DFT results

1. monoclinic Ca₃Rh₂Ga₄ [No. 12]: r2SCAN Im ε_inter at ħω = 3 eV 8.3, Im ε_inter at ħω = 5 eV 4.8
2. orthorhombic AgAlTeSe [No. 24]: r2SCAN+rVV10 electron effective mass 0.18 mₑ
3. rhombohedral ZrTa₃Fe₈ [No. 160]: r2SCAN unsigned on-site spin magnetic moment (Zr, w/ SOC) 0.48 Bohr magnetons, unsigned on-site spin magnetic moment (Fe, w/ SOC) 2.41 Bohr magnetons, net spin magnetisation including spin-orbit coupling 15.89 μB per formula unit
4. orthorhombic Hf₄RhN₂ [No. 63]: r2SCAN ρλ along the worst axis 44.4 ×10⁻¹⁶ Ω m²
5. monoclinic RbLi₂(IO₃)₃ [No. 14]: HSE06 theoretical Eg (direct) 5.32 eV, theoretical energy gap including spin-orbit interaction 5.22 eV, theoretical spin-orbit-corrected direct band-gap energy 5.28 eV
6. triclinic C₈H₇CoN₃OS₂ [No. 2]: r2SCAN+rVV10 O NQCC (absolute value) 16.1 MHz, O NQR frequency ν_NQR (highest line) 4.70 MHz
7. tetragonal V₃Cr₄Mn [No. 123]: r2SCAN Im ε_inter at ħω = 3 eV 30, Im ε_inter at ħω = 5 eV 9.9
8. K2NiPd3F12 [P1]: r2SCAN+U shifted to the HSE06 gap refractive index (589 nm, 35° from c) 1.69, refractive index at 589 nm for light polarized at 34° to b 1.78, refractive index at 589 nm for light polarized at 56° to b 2.35